DFT results

In2 Pd1 Pt1 [Fm3̄m] was studied in DFT (PBEsol), where its average DOS within approximately ±0.2 eV of the Fermi level equals 0.353 states/eV per atom, its average vF equals 10.09 10⁵ m/s, its isotropic shear modulus μ (Hill approximation) equals 29.13 GPa, its E_VRH equals 82.07 GPa, its stiffness matrix element C11 equals 165.4 GPa and its stiffness matrix element C12 equals 142.5 GPa.
La3Te2S [P-3m1] (at 2 GPa) was studied in DFT (PBEsol), where its average DOS within approximately ±0.2 eV of the Fermi level equals 0.652 states/eV per atom, its basal-plane Drude plasma energy ħω_p equals 3.772 eV, its bulk resistivity × MFP, directional mean equals 17.08 10⁻¹⁶ Ω m², its resistivity–mean free path product in the basal plane equals 18.27 10⁻¹⁶ Ω m² and its ρ0 × λ (∥ c) equals 15.11 10⁻¹⁶ Ω m².
Within rev-vdW-DF2, Fe2Ni3Cu [P4/mmm] is found to have an average DOS within approximately ±0.2 eV of the Fermi level of 0.754 states/eV per atom, a spin polarization near EF of -36.68 % and a largest atomic spin magnetic moment of 2.480 μ_B.
Ta4C2PS [P-6m2] was studied in DFT (PBEsol), where its average DOS within approximately ±0.2 eV of the Fermi level equals 0.368 states/eV per atom, its isotropic shear modulus μ (Hill approximation) equals 125.8 GPa, its E_VRH equals 321.4 GPa, its stiffness matrix element C11 equals 382.1 GPa, its stiffness matrix element C12 equals 118.5 GPa and its stiffness matrix element C13 equals 197.9 GPa.
Ag1 In2 [P6₃/mmc] was studied in DFT (PBEsol), where its average DOS within approximately ±0.2 eV of the Fermi level equals 0.344 states/eV per atom, its free-carrier plasma energy averaged over all directions equals 7.204 eV, its basal-plane Drude plasma energy ħω_p equals 7.693 eV, its Drude ħω_p (c-axis component) equals 6.109 eV, its bulk resistivity × MFP, directional mean equals 11.44 10⁻¹⁶ Ω m² and its resistivity–mean free path product in the basal plane equals 10.37 10⁻¹⁶ Ω m².
As3 Sc4 Se1 [Cmmm] (with the lattice vectors of Sc₄Sb₃Se) was studied in hybrid DFT (HSE06), where its average DOS within approximately ±0.2 eV of the Fermi level equals 0.288 states/eV per atom.
Ir1 Ni3 Sc2 [R3̄m] was studied in LDA (VWN), where its average DOS within approximately ±0.2 eV of the Fermi level equals 0.957 states/eV per atom.
Pt1 Rh1 Ru4 [P6̄m2] was studied in DFT (r2SCAN), where its average DOS within approximately ±0.2 eV of the Fermi level equals 1.048 states/eV per atom, its free-carrier plasma energy averaged over all directions equals 7.138 eV, its basal-plane Drude plasma energy ħω_p equals 7.609 eV, its Drude ħω_p (c-axis component) equals 6.085 eV, its bulk resistivity × MFP, directional mean equals 5.311 10⁻¹⁶ Ω m² and its resistivity–mean free path product in the basal plane equals 4.854 10⁻¹⁶ Ω m².